[DFT-LDA] Cr2Zn (space group I4/mmm) (remark: not the ground state; doubtful; without LO-TO splitting): highest phonon wavenumber at q = 0 (without LO–TO splitting) = 309 1/cm
[PET-OMAD-S (machine-learned potential)] B5N4As (space group #82) (remark: without LO-TO splitting): highest phonon wavenumber at q = 0 (without LO–TO splitting) = 1049 1/cm